First-principles data

Task: estimate the Stillinger-Weber (force field) result for Cd6S2Se3Te in P31m (ε_[0001] = -1.2%, uniaxial).
Answer: volume 27.5 Å³/atom